According to r²SCAN+rVV10, Ti$_{2}$MoPd (P4/mmm) has a shear modulus of 52 GPa and a Young's modulus of 141 GPa.
At the r2SCAN level, YZrPd$_{6}$ (P4/mmm) shows a shear modulus of 75 GPa and a Young's modulus of 194 GPa.
At the r2SCAN level, Nb$_{3}$ZnN (Cmcm) shows a shear modulus of 99 GPa and a Young's modulus of 257 GPa.
At the r2SCAN level, Mo2NiSb (C2/m) shows a shear modulus of 56 GPa and a Young's modulus of 153 GPa.
At the r2SCAN level, FeAlO$_{4}$ (P2$_{1}$/c) shows a shear modulus of 128 GPa and a Young's modulus of 322 GPa.
According to LDA, Zr$_{4}$Ni$_{3}$Ir (Pmm2) has a shear modulus of 43 GPa and a Young's modulus of 118 GPa.
According to r2SCAN, Li$_{6}$MgNi$_{7}$O$_{16}$ (P$\bar{1}$) has a shear modulus of 65 GPa and a Young's modulus of 165 GPa.
At the r2SCAN level, CrTi$_{3}$V$_{8}$O$_{28}$ (R$\bar{3}$) shows a shear modulus of 37 GPa and a Young's modulus of 92 GPa.
According to r²SCAN+rVV10, ordered Mg$_{0.5}$Cd$_{0.5}$Te (I$\bar{4}$2d) has a shear modulus of 13 GPa and a Young's modulus of 36 GPa.
At the r²SCAN+U level, FeZrF$_{6}$ (P$\bar{1}$) shows a shear modulus of 14 GPa and a Young's modulus of 27 GPa.
At the r²SCAN+rVV10 level, Ca$_{16}$Mg$_{7}$WBi$_{16}$ (P1) shows a shear modulus of 21 GPa and a Young's modulus of 52 GPa.
According to r2SCAN, ScMoGe (Pnma) has a shear modulus of 85 GPa and a Young's modulus of 213 GPa.
At the r²SCAN+rVV10 level, Au$_{5}$Sn$_{7}$ (C2/m) shows a shear modulus of 15 GPa and a Young's modulus of 42 GPa.
According to r2SCAN, SrLa2Cu6 (P6/mmm) has a shear modulus of 17 GPa and a Young's modulus of 46 GPa.
According to r2SCAN, Mg$_{4}$Ga$_{2}$N (I4$_{1}$/amd) has a shear modulus of 62 GPa and a Young's modulus of 146 GPa.
At the r2SCAN level, CaAuSn (Imm2) shows a shear modulus of 34 GPa and a Young's modulus of 86 GPa.
At the r2SCAN level, Ti2Ga5 (Cmcm) shows a shear modulus of 69 GPa and a Young's modulus of 172 GPa.
According to r2SCAN, YMgFe$_{4}$ (F$\bar{4}$3m) has a shear modulus of 52 GPa and a Young's modulus of 132 GPa.
At the r2SCAN level, UFeRh$_{2}$ (P4/mmm) shows a shear modulus of 64 GPa and a Young's modulus of 171 GPa.
At the r2SCAN level, Ti$_{2}$PdN (P6$_{3}$/mmc) shows a shear modulus of 75 GPa and a Young's modulus of 199 GPa.
At the r2SCAN level, Hf$_{2}$S$_{3}$ (C2/m) shows a shear modulus of 55 GPa and a Young's modulus of 138 GPa.
At the r2SCAN level, IrTe2 (C2/m) shows a shear modulus of 53 GPa and a Young's modulus of 134 GPa.
According to r2SCAN, BaNb$_{7}$O$_{9}$ (P4/mmm) has a shear modulus of 131 GPa and a Young's modulus of 328 GPa.
At the r²SCAN+rVV10 level, anti-Th3P4-type La$_{4}$Sb$_{3}$ shows a shear modulus of 30 GPa and a Young's modulus of 78 GPa.